Simulation summary

| compound | symmetry | system | theory | remark | result |
|---|---|---|---|---|---|
| cubic silicon carbide | F-43m | Al substituting for Si at the C core of the Lomer edge dislocation, Burgers vector 1/2⟨110⟩, line along ⟨110⟩, glide plane (001), core structure: 5/7 ring, one defect per 12.3 Å of line | HSE06 on r2SCAN geometries | the same calculation in r2SCAN missed its lab check in Si; the crystal between the cell's cores is strongly sheared | segregation energy to the dislocation with E<sub>F</sub> at VBM + 0.34 eV, sign chosen so that positive means attraction 1.22 eV; segregation energy to the dislocation with E<sub>F</sub> at VBM + 2.18 eV, sign chosen so that positive means attraction 1.22 eV |
| cubic copper | Fm-3m | Cu-site Y impurity at the 60° dislocation (b = 1/2⟨110⟩), dislocation with b = 1/2⟨110⟩ lying along ⟨110⟩ in the (111) slip plane, defect–image distance 7.6 Å along the line | DFT (PBEsol) | the same calculation in r2SCAN missed its lab check | defect–dislocation interaction energy, with attraction counted as positive 0.85 eV |
| cubic silicon | Fd-3m | Ga dopant at an Si lattice site, 1/2⟨110⟩{001} Lomer edge dislocation,, Burgers vector 1/2⟨110⟩, line along ⟨110⟩, glide plane (001), core structure: 5/7 ring, one defect per 15.4 Å of line | r2SCAN meta-GGA | this method missed its lab check; the crystal between the cell's cores is strongly sheared | dislocation binding energy of the defect with charge -1, positive if attractive 0.76 eV |
| GaAs | F-43m | As on Ga's site at the Ga core of the 30° Shockley partial, Burgers vector 1/6⟨112⟩, line along ⟨110⟩, glide plane (111), core structure: glide set, with its core atoms paired along the line, one defect per 16.0 Å of line | HSE06 on r2SCAN geometries | the same calculation in r2SCAN missed its lab check in Si; includes the potential of a charged line, which depends on the cell | segregation energy to the dislocation with E<sub>F</sub> at VBM + 0.42 eV, sign chosen so that positive means attraction 1.69 eV; segregation energy to the dislocation with E<sub>F</sub> at VBM + 1.27 eV, sign chosen so that positive means attraction 1.10 eV |
| cubic molybdenum | Im-3m | substitutional Ag on the Mo site at the 1/2⟨111⟩ 71° mixed dislocation, dislocation with b = 1/2⟨111⟩ lying along ⟨111⟩ in the (110) slip plane, defect–image distance 8.1 Å along the line | DFT (PBEsol) | the same calculation in r2SCAN missed its lab check in other metals | defect–dislocation interaction energy, with attraction counted as positive 0.86 eV |
| hexagonal gallium(III) nitride | P6<sub>3</sub>mc | Ni_i at the core of the mixed threading dislocation with b = 1/3⟨11-23⟩, 1/3⟨11-23⟩(1-100) slip system, dislocation line along [0001], lowest-energy core configuration found, 1 defect per 10.4 Å of dislocation length | HSE06 on r2SCAN geometries | the same calculation in r2SCAN missed its lab check in Si; the core shifts or is rebuilt, so it depends on the defects' spacing; may not be converged with the cell's size | dislocation binding energy of the defect with charge +1, positive if attractive 4.03 eV; dislocation binding energy of the defect with charge +2, positive if attractive 3.86 eV; dislocation binding energy of the defect with charge 0, positive if attractive 4.60 eV |
| cubic tungsten | Im-3m | B interstitial at the 1/2⟨111⟩ edge dislocation, dislocation with b = 1/2⟨111⟩ lying along ⟨112⟩ in the (110) slip plane, defect–image distance 7.7 Å along the line | r2SCAN on PBEsol geometries | this method missed its lab check | defect–dislocation interaction energy, with attraction counted as positive 2.97 eV |
| cubic rhodium metal | Fm-3m | S interstitial at the 1/2⟨110⟩ edge dislocation, dislocation with b = 1/2⟨110⟩ lying along ⟨112⟩ in the (111) slip plane, defect–image distance 9.3 Å along the line | RPBE on PBEsol geometries | the same calculation in r2SCAN missed its lab check in other metals | defect–dislocation interaction energy, with attraction counted as positive 2.00 eV |